HISS run on near-interface oxygen vacancy in a-Y2O3/a-SiO2, interface 1, depth 0.2 Å into a-SiO2, CN(Si) = 2, CN(Y) = 1 (remark: one site in one model; not converged with the cell's size; the same calculation in HSE06 missed its lab check) finished: effective correlation energy U_eff at charge state +1 = -1.56 eV
TASK run on interstitial oxygen near the interface between amorphous Al2O3 and monolayer MoS2, 2.1 Å into amorphous Al2O3 from interface 1, bonded to 1 Al + 1 O at charge +2 and to 2 Al + 1 H at charge -2 (remark: one site in one model; the defect moves or rebonds away from this site; its depth differs with its charge; the same calculation in HSE06 missed its lab check) finished: effective correlation energy U_eff at charge state 0 = 2.16 eV